Computed values

ordered Hf0.5Zr0.5N in No. 187, ordering with P-6m2 symmetry, 50% of pairs unlike | MS2 (remark: doubtful: it includes the strain energy of another functional's geometry) | total energy with respect to the P-6m2 configuration with 17% unlike-atom pairs -1.936 meV atom⁻¹